Computed values

[HSE06] Tc2SrBa2N6 [#12]: calculated band-gap energy = 2.68 eV
[r2SCAN+rVV10 shifted to the HSE06 gap] HgKSbBr6 [#149]: threshold energy for direct absorption of 1 per micrometer = 3.26 eV, calculated onset–gap separation (E_onset − E_gap) = 0.47 eV, threshold energy for direct absorption of 10 per micrometer = 3.91 eV, coefficient of direct absorption for 589 nm light = 0.00 per μm, ideal solar cell efficiency η (thickness L = 0.5 μm, direct absorption) = 1.0 %
[r²SCAN] Au3RhCa2Ge4 [#115]: bulk resistivity times mean free path along the axis where the product is largest = 24.1 ×10⁻¹⁶ Ω m²
[r²SCAN] Y12Co6Te [Im-3]: number of 4d electrons per yttrium atom in filled states = 2.1, band center ε_4d − EF of occupied Y states = -1.55 eV, number of 3d electrons per cobalt atom in filled states = 7.9, band center ε_3d − EF of occupied Co states = -1.82 eV, number of 5s electrons per tellurium atom in filled states = 1.7, band center ε_5s − EF of occupied Te states = -12.55 eV
[r²SCAN] AlNb5Ta2 [#139]: unscreened intraband plasma energy = 4.64 eV, unscreened plasma energy (minimum over polarisation directions) = 3.93 eV, energy of the lowest plasmon mode = 20.74 eV, LSPR quality factor −ε′/ε″ (λ = 633 nm) = 0.67, solar-weighted absorptance of an optically thick sample = 33 %, visible light transmittance of a 10 nm film = 25 %
[r2SCAN+rVV10] AlCs2BS4 [#70]: shortest B–S bond length = 1.97 Å, shortest Al–S bond length = 2.22 Å, shortest Cs–S bond length = 3.46 Å
[HSE06] HfZrIr2Sb2 [Pm]: calculated minimum direct band gap = 2.03 eV, calculated band-gap energy (incl. SOC) = 1.87 eV, calculated Eg^dir (with SOC) = 1.87 eV
[r2SCAN+U] CeK2CsI6 [#146]: conduction-band density-of-states effective mass = 25 m_0, effective DOS Nc (T = 300 K) = 3.2e+21 cm⁻³, gap to the next-higher conduction band in the same spin channel = 0.00 eV, energy of the opposite-spin conduction band minimum above the CBM = 0.90 eV, mh* (DOS) = 18 m_0, valence band effective density of states Nv at 300 K = 1.8e+21 cm⁻³
[r2SCAN shifted to the HSE06 gap with spin–orbit coupling] Pb2Zn2Rb3Cs [#6]: static refractive index n(0) = 3.37, electronic contribution to the dielectric constant = 11.3, index of refraction n for 589 nm light = 3.41, birefringence Δn at long wavelengths = 0.822, double refraction for 589 nm light = 1.720, threshold energy for direct absorption of 1 per micrometer = 0.87 eV
[r2SCAN+rVV10] selenium [#20]: electron effective mass along [100] = 0.78 m_0, electron m* (∥ c) = 0.78 m_0, electron effective mass along b = 1.2 m_0
[r2SCAN+U shifted to the HSE06 gap] Cu5Mn2P4O18H2 [#2]: refractive index at 589 nm at 49° to the c axis = 1.81, RI at 589 nm (vibration direction 26° from a) = 1.87, refractive index at 589 nm at 44° to the c axis = 1.95
[r²SCAN] Ga7Cu2Ca3 [#166]: ε2^inter(3 eV) = 13, ε2^inter(5 eV) = 6.0
[r²SCAN] SnSr2S3F2 [#62]: average Sr Bader charge = 1.66 e, average Sn Bader charge = 1.60 e, average S Bader charge = -1.06 e, average F Bader charge = -0.86 e
[r²SCAN] Pt2Pd2Ca2P3 [#119]: shear modulus = 43.5 GPa, E-modulus = 117 GPa, ν = 0.35, mass per unit volume = 8.02 g cm⁻³, modulus of hydrostatic compression = 127 GPa, universal anisotropy index A^U = 0.15
[r2SCAN+rVV10 shifted to the HSE06 gap] indium sulfide [#109]: refractive index perpendicular to the c axis at 589 nm = 2.27, refractive index along the c axis at 589 nm = 2.31 [experimental value: In2S3 (γ, P-3m1): refractive index = 2.84 (300 K, Sb-doped), refractive index = 3.06 (300 K, As-doped)]
[r²SCAN] Ti2Pd3Pt [Cmmm]: V/N = 15.1 Å^3/atom
[r²SCAN] AuAg2Pt [#12]: ΔEf = -0.05 eV/atom
[r2SCAN+rVV10] MnTiSe3 [P21/m]: site-averaged Mn spin moment (incl. induced contributions) = 5 Bohr magnetons
[r2SCAN+rVV10] Bi5Ba8Se [#82]: Vzz at the Se nucleus = 4.02 ×10²¹ V/m², ηQ(Se) = 0.00
[r2SCAN+rVV10] C5H13ClN2O [P21]: splitting of the top two valence bands = 0.00 eV
[r²SCAN] AuPd2Ta [#47]: Ta 5d PDOS at EF (states/eV/Ta atom) = 1.12, Pd 4d PDOS at EF (states/eV/Pd atom) = 0.23, Au 5d PDOS at EF (states/eV/Au atom) = 0.099
[r²SCAN] Ti3La4O12 [#2]: hole mass mh at 11° off the b-axis = 3.7 m_0, effective hole mass along a direction tilted 17° from the normal to the a–b plane = 12 m_0
[r²SCAN] AuLaO [#166]: valence-band hole effective mass within the ab plane = 2.3 m_0, hole effective mass along the c axis = 0.56 m_0
[r²SCAN] AlAuSc4C2 [#187]: unscreened intraband plasma energy = 3.23 eV, unscreened plasma energy (minimum over polarisation directions) = 1.06 eV, energy of the lowest plasmon mode = 4.84 eV, transparency window width above the plasmon energy = 0.00 eV, solar-weighted absorptance of an optically thick sample = 49 %, visible light transmittance of a 10 nm film = 26 %
[r2SCAN+rVV10 shifted to the HSE06 gap] C9H10N2O4S [#4]: RI at 589 nm (vibration direction 3° from a) = 1.73, RI at 589 nm (along b) = 1.73, refractive index at 589 nm for light polarized nearly perpendicular to the ab plane = 1.84
[r2SCAN+rVV10] Mg2CaCs3Cl9 [#164]: V/N = 27.2 Å^3/atom
[r²SCAN] InNi7Ca2P3 [#119]: average Bader volume per Ca atom = 12.0 Å3, average Bader volume per Ni atom = 13.3 Å3, average Bader volume per In atom = 14.9 Å3, average Bader volume per P atom = 17.7 Å3
[r²SCAN] Ru5Sc4Y [#123]: average interband dielectric loss factor ε″ over the 800–2500 nm band = 9.9
[r2SCAN+U] Ni2MnF6 [P-31m]: shortest Ni–F bond length = 2.01 Å, shortest Mn–F bond length = 2.13 Å
[r2SCAN+rVV10] SiSeS [#46]: stiffness matrix element C11 = 115 GPa, stiffness matrix element C12 = 4.9 GPa, stiffness matrix element C13 = -1.4 GPa, stiffness matrix element C22 = 12.8 GPa, stiffness matrix element C23 = 10.8 GPa, stiffness matrix element C33 = 13.9 GPa
[r²SCAN] FeYB14 [#74]: bulk modulus B0 = 215 GPa
[r2SCAN+rVV10] BiAsTe3 [#11]: number of 6s electrons per bismuth atom in filled states = 2.0, VBM-referenced center of mass of the occupied Bi 6s partial DOS = -10.82 eV, number of 6p electrons per bismuth atom in filled states = 2.6, VBM-referenced center of mass of the occupied Bi 6p partial DOS = -3.63 eV, number of 4s electrons per arsenic atom in filled states = 1.9, VBM-referenced center of mass of the occupied As 4s partial DOS = -10.47 eV